[HSE06 ΔSCF on r²SCAN+rVV10 geometries] clean β-Ga2O3(010) slab, N atom (in C2H6N; bonded to 2 C, and to 2 Ga of the surface) of the adsorbed product of the step SiMe3(NMe2) → SiMe3* + NMe2*, surface coverage 0.73 nm⁻² (remark: not checked against measurements; the surface is metastable, as it has a lower form; the product may have lower forms): N 1s core-level shift relative to N bonded to 2 C and one Si in gas-phase SiMe3(NMe2) = 1.21 eV
[PBEsol ΔSCF on r²SCAN+rVV10 geometries] clean TiN(100), N atom (in C9H24HfN3; bonded to 2 C and Hf, and to Ti of the surface; one of 2 alike) of the adsorbed product of the step Hf(NEtMe)4 → Hf(NEtMe)3* + NEtMe*, surface coverage 0.86 nm⁻² (remark: not checked against measurements; the product may have lower forms; the hole is probably overscreened in this small cell): core-level N 1s binding-energy shift (relative to N bonded to 2 C and Hf in gaseous Hf(NEtMe)4, after adding the adsorbate-free surface's work function) = -0.65 eV
[PBEsol ΔSCF on r²SCAN+rVV10 geometries] β-Si3N4(0001) with 6.0 NH2 and 6.0 NH per nm², N atom (in C6H19HfN4; bonded to H, N and Hf; accepting an H bond from N) of the adsorbed product of the step N-Hf(NEtMe)3* + N2H4 → N-Hf(NEtMe)2(NHNH2)* + HNEtMe (earlier: Hf(NEtMe)4 binds at N-H and loses NEtMe as HNEtMe), coverage 0.67 per nm² (remark: not checked against measurements; the product may have lower forms): ΔE_B(N 1s) relative to N coordinated by 2 H and one N in N2H4 gas = -3.81 eV
[PBEsol ΔSCF on r²SCAN+rVV10 geometries] SiO2 (amorphous, Si-CH3 coverage 4.1 nm⁻²), N atom (in a molecule with no bond to the surface; bonded to 2 H and C) of intact adsorbed aniline, surface coverage 0.69 nm⁻² (remark: not checked against measurements; one small patch, and a learned potential made the glass): N 1s binding energy shift relative to N bonded to 2 H and C in gas-phase aniline = -1.71 eV
[HSE06 ΔSCF on r²SCAN+rVV10 geometries] Si(100)-(2×1) with two Cl atoms per dimer, one at each end, N atom (bonded to 2 H and C, and to Si of the surface; donating an H bond to Cl) of intact adsorbed BuNH2, surface coverage 0.85 nm⁻² (remark: not checked against measurements): core-level N 1s binding-energy shift (relative to N bonded to 2 H and C in gaseous BuNH2) = 1.51 eV
[r²SCAN ΔSCF on HSE06 geometries] Si4O5N2 on Si(001), N atom (bonded to 1 H at 1.03 Å and 3 Si at 1.78 to 1.84 Å; bonded to the added H; 4.0 Å into the amorphous Si4O5N2 from the interface) at interstitial H (charge +1; 4.9 Å into the amorphous Si4O5N2 from the interface) in a stack (remark: atoms' shifts narrowly missed their lab check; one small model of the interface): N 1s core-level shift relative to the same atom in the defect-free structure = 3.23 eV
[r²SCAN ΔSCF] Si2N2O (Cmc21), N on O's site next to O on N's site, charge -2, atom: N with 3 Si at 1.68 to 1.79 Å, 2.3 Å from the defect (remark: such values missed their lab check): N 1s XPS chemical shift relative to the defect-free host = -2.28 eV, initial-state contribution to the N 1s core-level shift relative to the perfect crystal = -2.11 eV, final-state term of the N 1s CLS (referenced to the defect-free bulk) = -0.17 eV
[PBEsol ΔSCF on r²SCAN+rVV10 geometries] hydroxylated monoclinic HfO2(-111) surface (2.3 terminal OH/nm², 2.3 bridging OH/nm²), N atom (in C7H11HfN; bonded to 2 C and Hf, and to Hf of the surface) of the adsorbed product of the step O-H* + O-Hf(C5H5)(NMe2)2* → (O)2Hf(C5H5)(NMe2)* + HNMe2 (earlier: HfCp(NMe2)3 binds at O-H and loses NMe2 as HNMe2), surface coverage 0.76 nm⁻² (remark: not checked against measurements; the product may have lower forms): N 1s core-level shift relative to N bonded to 2 C and one Hf in gas-phase CpHf(NMe2)3 = 0.06 eV
[RPBE ΔSCF on r²SCAN+rVV10 geometries] Ru(0001) with one fcc-bound H atom per top-layer Ru atom, N atom (bonded to 2 C) of intact adsorbed 1,2,4-triazole, surface coverage 0.99 nm⁻² (remark: not checked against measurements; a charge-transfer final state, so the main line may lie higher): core-level N 1s binding-energy shift (relative to N bonded to 2 C in gaseous triazole, after adding the adsorbate-free surface's work function) = -1.05 eV
[PBEsol ΔSCF on r²SCAN geometries] wurtzite AlN, substitutional C impurity at the Al site, charge -1, atom: N with 1 C at 1.59 Å and 3 Al at 1.91 to 1.93 Å, 1.6 Å from the defect (remark: such values missed their lab check): N 1s XPS chemical shift relative to the defect-free host = 0.16 eV
[RPBE ΔSCF on r²SCAN+rVV10 geometries] Ir(111), with a quarter layer of O in fcc hollows (2×2), N atom (bonded to 2 N, and to Ir of the surface) of intact adsorbed benzotriazole, coverage 0.98 per nm² (remark: not checked against measurements): core-level N 1s binding-energy shift (relative to N bonded to 2 N in gaseous benzotriazole, after adding the adsorbate-free surface's work function) = 0.15 eV
[r²SCAN ΔSCF on r²SCAN+rVV10 geometries] (0001) surface of 4H-SiC with every top-layer Si atom terminated by a single OH, N atom (in C8H25HfN4; bonded to 2 C and Hf; accepting an H bond from O; one of 2 alike) of reacted Hf(NMe2)4 (turned into C8H25HfN4 (with H from the slab, on O)), surface coverage 1.02 nm⁻² (remark: not checked against measurements; an idealized termination; other products may be lower): N 1s core-electron binding energy shift (ΔCEBE) relative to N coordinated by 2 C and one Hf in the free TDMAH molecule = -0.18 eV, ΔBE_initial(N 1s) relative to N bound to 2 C and Hf in gas-phase TDMAHf = 0.88 eV, final-state contribution to the N 1s binding energy shift relative to N bonded to 2 C and Hf in gas-phase Hf(NMe2)4 = -1.06 eV